Compound & Space group & System & Method & Remark & Result \\
\hline
tetragonal ZrAuAl$_2$ & #123 & - & HSE & - & density of states N(E) averaged over approximately E$_F$ ± 0.4 eV 0.335 states/eV per atom \\
tetragonal MoRu$_2$Ni$_2$ & #107 & tungsten-for-molybdenum substitution, 1 in 5 & r2SCAN-L & - & density of states N(E) averaged over approximately E$_F$ ± 0.4 eV 1.256 states/eV per atom \\
monoclinic Si$_2$CGe & #8 & neutral missing silicon atom (site 6 of 8), 48-atom cell & r²SCAN & - & density of states N(E) averaged over approximately E$_F$ ± 0.4 eV 0.199 states/eV per atom \\
rhombohedral GeSi$_3$C & #160 & gallium-for-silicon substitution (site 3 of 6), 1 in 18 & r²SCAN & - & density of states N(E) averaged over approximately E$_F$ ± 0.4 eV 0.095 states/eV per atom \\
tetragonal YPd$_9$In$_2$ & #123 & silver-for-palladium substitution (site 4 of 4), 1 in 18 & r2SCAN+rVV10 & - & density of states N(E) averaged over approximately E$_F$ ± 0.4 eV 0.555 states/eV per atom \\
tetragonal YScInAl & #99 & gallium-for-indium substitution, 1 in 8 & optPBE-vdW & - & density of states N(E) averaged over approximately E$_F$ ± 0.4 eV 0.631 states/eV per atom \\
TaWMo2C4 & P3m1 & - & DFT-LDA & - & density of states N(E) averaged over approximately E$_F$ ± 0.4 eV 0.351 states/eV per atom \\
triclinic SrPt$_2$In$_2$ & #2 & lead-for-indium substitution (4-fold site), 1 in 12 & SG4 & - & density of states N(E) averaged over approximately E$_F$ ± 0.4 eV 0.472 states/eV per atom \\
rhombohedral V$_3$PdN & #166 & oxygen-for-nitrogen substitution, 1 in 7 & GGA-PBEsol & - & density of states N(E) averaged over approximately E$_F$ ± 0.4 eV 1.007 states/eV per atom \\
orthorhombic IrIn$_3$ & #62 & - & vdW-DF3-opt1 & - & density of states N(E) averaged over approximately E$_F$ ± 0.4 eV 0.395 states/eV per atom \\
tetragonal Ca$_2$Pt$_3$CuAs$_4$ & #115 & - & HSE & - & density of states N(E) averaged over approximately E$_F$ ± 0.4 eV 0.274 states/eV per atom \\
L10 NbIr & - & yttrium-for-iridium substitution, 1 in 16 & r²SCAN & - & density of states N(E) averaged over approximately E$_F$ ± 0.4 eV 0.718 states/eV per atom \\
monoclinic Sc$_6$WSi$_7$ & #5 & middle pair & HSE & doubtful: the average over energy may be far from the value at the Fermi level itself, and can even change the other way & density of states N(E) averaged over approximately E$_F$ ± 0.4 eV 0.393 states/eV per atom \\
Mg3ZnAl3Ge2 & P31m & - & r²SCAN & - & density of states N(E) averaged over approximately E$_F$ ± 0.4 eV 0.263 states/eV per atom \\
fluorite-type platinum dialuminide & - & chromium-for-platinum substitution, 1 in 8 & GGA-PBEsol & - & density of states N(E) averaged over approximately E$_F$ ± 0.4 eV 0.478 states/eV per atom; near-E$_F$ spin polarization -6.89 %; total magnetization of the cell 1.935 μ_B; maximum spin magnetic moment on a single atom 1.694 μ_B \\
orthorhombic HfV$_3$O$_8$ & #47 & bismuth-for-vanadium substitution (site 1 of 3), 1 in 9 & optPBE-vdW & - & density of states N(E) averaged over approximately E$_F$ ± 0.4 eV 0.443 states/eV per atom; near-E$_F$ spin polarization 94.12 %; total magnetization of the cell 7 μ_B; maximum spin magnetic moment on a single atom 1.180 μ_B \\
rock-salt indium(III) arsenide & #225 & cadmium-for-indium substitution, 1 in 16 & GGA-PBEsol & - & density of states N(E) averaged over approximately E$_F$ ± 0.4 eV 0.552 states/eV per atom \\
hexagonal FePdNi$_6$ & #187 & manganese-for-nickel substitution (site 1 of 2), 1 in 18 & HISS & - & density of states N(E) averaged over approximately E$_F$ ± 0.4 eV 0.232 states/eV per atom; near-E$_F$ spin polarization -22.44 %; total magnetization of the cell 29.82 μ_B; maximum spin magnetic moment on a single atom 4.161 μ_B \\
hexagonal Zr$_2$MoB$_6$ & #191 & neutral missing zirconium atom, 27-atom cell & LAK & - & density of states N(E) averaged over approximately E$_F$ ± 0.4 eV 0.274 states/eV per atom \\
tetragonal ordered V$_3$W$_{0.5}$Mo$_{0.5}$ & #123 & neutral missing vanadium atom (site 3 of 3), 32-atom cell & TM & - & density of states N(E) averaged over approximately E$_F$ ± 0.4 eV 1.294 states/eV per atom \\
orthorhombic TiNb$_3$Si$_2$ & #42 & - & vdW-DF-cx & - & density of states N(E) averaged over approximately E$_F$ ± 0.4 eV 0.704 states/eV per atom \\
Pd2Au2Bi & P4/mbm & In substituting for Au, 1 in 12 & HSEsol & - & density of states N(E) averaged over approximately E$_F$ ± 0.4 eV 0.322 states/eV per atom \\
4Hb-tantalum(IV) sulfide & - & calcium-for-tantalum substitution (site 1 of 2), 1 in 12 & vdW-DF-C09 & - & density of states N(E) averaged over approximately E$_F$ ± 0.4 eV 0.481 states/eV per atom \\
orthorhombic ordered Pd$_3$Te$_{0.25}$Se$_{0.25}$S$_{0.5}$ & #44 & - & SOGGA & - & density of states N(E) averaged over approximately E$_F$ ± 0.4 eV 0.626 states/eV per atom \\